Computed values

formula	case	theory	interatomic distance of the newly created P-Si bond in the reaction product [angstrom]	interatomic distance of the newly created H-Si bond in the reaction product [angstrom]
Si(001)-(2×1) with all other surface sites capped by H	reaction PH3(g) → PH2* + H* (dissociative adsorption) at the two atoms of one dimer (bare Si and bare Si), lateral cell area of 2.36 nm²	r²SCAN+rVV10	2.27	1.49